Simulation summary

compound & space group & method & difference between the lowest direct and fundamental band gaps (E_dir − Eg) in DD-r2SCANH [eV] \\
\hline
ilmenite cadmium titanate & R-3 & DD-r²SCANH with spin-orbit coupling & 0.10 \\